compound & space group & theory & result \\
\hline
Sc3Zr3MnAs2 & P-62m & r2SCAN + SOC & magnetocrystalline anisotropy energy per unit volume -0.045 MJ/m³; magnetocrystalline energy -0.052 meV per magnetic atom \\
Y$_{3}$MnGa$_{12}$ & No. 123 & r2SCAN + SOC & magnetocrystalline anisotropy energy per unit volume -0.0094 MJ/m³; magnetocrystalline energy -0.017 meV per magnetic atom \\
MnCo2Sn3 & Cmmm & r2SCAN + SOC & magnetocrystalline anisotropy energy per unit volume 0.081 MJ/m³; magnetocrystalline energy 0.018 meV per magnetic atom \\
VRh$_{2}$Pt$_{6}$ & No. 12 & r2SCAN + SOC & magnetocrystalline anisotropy energy per unit volume 0.41 MJ/m³; magnetocrystalline energy 0.11 meV per magnetic atom \\
CoPt5Cu4 & P4/mmm & r2SCAN + SOC & magnetocrystalline anisotropy energy per unit volume 2.09 MJ/m³; magnetocrystalline energy 1.8 meV per magnetic atom; magnetocrystalline anisotropy field μ₀H_A 21 T; dimensionless magnetic hardness (κ) 6.58; theoretical limit of the magnetic energy product (BH)_max 12 kJ/m³ \\
TaMnCoIr & Pmmm & r2SCAN + SOC & magnetocrystalline anisotropy energy per unit volume 9.83 MJ/m³; magnetocrystalline energy 1.8 meV per magnetic atom; magnetocrystalline anisotropy field μ₀H_A 21 T; dimensionless magnetic hardness (κ) 3.04; theoretical limit of the magnetic energy product (BH)_max 266 kJ/m³ \\
YFeBC & No. 129 & r2SCAN + SOC & magnetocrystalline anisotropy energy per unit volume -1.06 MJ/m³; magnetocrystalline energy -0.33 meV per magnetic atom \\
Mn3Co & Cmcm & r2SCAN + SOC & magnetocrystalline anisotropy energy per unit volume 0.15 MJ/m³; magnetocrystalline energy 0.012 meV per magnetic atom; magnetocrystalline anisotropy field μ₀H_A 0.36 T; dimensionless magnetic hardness (κ) 0.43; theoretical limit of the magnetic energy product (BH)_max 186 kJ/m³ \\